PBEsol gives Na<sub>2</sub>PbCdCl<sub>6</sub> (No. 146) a static relative permittivity of 10.3.

r2SCAN gives Cu<sub>2</sub>B<sub>2</sub>SSe<sub>3</sub> (No. 5) a static relative permittivity of 9.8.